With SOGGA, we obtain for neutral interstitial F in RbClF in I4/mmm (30-atom cell) a calculated largest eigenvalue gap in the neighborhood of the Fermi level of 2.835 eV and a calculated energy gap between occupied and unoccupied states of 0.066 eV.
With DFT-LDA, we obtain for I substituting for Cl in Sr2HFCl2 in P-4m2 (1 in 16) a calculated largest eigenvalue gap in the neighborhood of the Fermi level of 3.960 eV and a calculated energy gap between occupied and unoccupied states of 3.960 eV.